According to hybrid DFT (HSE06), Ti2Ni2Sn in P42/mnm (remark: doubtful: it includes the strain energy of another functional's geometry) has a ΔHf of -0.5 eV/atom.

At the MS-B86bl level, Ag3TeS3 in P21/m shows a ΔHf of 0.1 eV/atom.

According to MACE-MPA-0 (machine-learned potential), ZrRu2Ge2 in I4/mmm has a ΔHf of -0.4 eV/atom.

At the MACE-MPA-0 (machine-learned potential) level, SrPtZn in P-6m2 shows a ΔHf of -0.7 eV/atom.

At the rev-vdW-DF2 level, a 2D slab of Sn2GeSe6 in C2/m (1 layer) shows a ΔHf of -0.2 eV/atom.

According to PET-OMAD-S (machine-learned potential), Au2CuIn in I4/mmm has a ΔHf of -0.1 eV/atom.

At the rev-vdW-DF2 level, CuAgCl8 in C2 shows a ΔHf of -0.4 eV/atom.

According to PET-MAD-S 1.6+D3(BJ) (machine-learned potential), KNaCu2S2 in Imm2 has a ΔHf of -0.9 eV/atom.